Simulation summary

K3FeO3 in C2/m / r2SCAN+U / m<sub>e</sub>* (3° from a*) 0.83 m₀ / effective mass m<sub>n</sub>* for electrons 3° away from the c axis 0.97 m₀ / effective mass of electrons along the crystallographic b axis 1.1 m₀
AuPd<sub>4</sub>Mg in Cmmm / DFT-r2SCAN / mean imaginary part of the interband dielectric function from 800 to 2500 nm 43
Pd<sub>5</sub>Ta in Cmmm / DFT-r2SCAN / Ta 5d partial density of states at the Fermi level per eV per Ta atom 0.79 / Pd 4d partial density of states at the Fermi level per eV per Pd atom 0.25
Sb<sub>2</sub>O<sub>13</sub>Se<sub>4</sub> in Pc / DFT-r2SCAN / average QTAIM charge of Sb 3.17 e / average QTAIM charge of Se 2.17 e / average QTAIM charge of O -1.15 e
BiCaBa in P4/nmm / r2SCAN+rVV10 / magnitude of m<sub>s</sub>(Ba) with SOC 0.15 μ_B / magnitude of m<sub>s</sub>(Ca) with SOC 0.20 μ_B / total spin magnetic moment with spin-orbit coupling 0.97 μB per formula unit
SnSrSe<sub>2</sub>F in P4/nmm / DFT-r2SCAN / bulk modulus B<sub>0</sub> 40 GPa
Pd3PtAg2 in P21/m / DFT-r2SCAN / average QTAIM atomic volume of Pd 15.5 Å^3 / average QTAIM atomic volume of Pt 17.5 Å^3 / average QTAIM atomic volume of Ag 14.9 Å^3
RuCaB<sub>4</sub> in Cmmm / DFT-r2SCAN / electric field gradient (EFG) V<sub>zz</sub> at calcium nuclei 0.92 ×10²¹ V/m² / EFG asymmetry (Ca) 0.52 / modulus of the calcium nuclear quadrupole coupling e²Qq/h 0.907 MHz / highest Ca NQR frequency 0.189 MHz / electric field gradient (EFG) V<sub>zz</sub> at ruthenium nuclei 3.09 ×10²¹ V/m² / EFG asymmetry (Ru) 0.62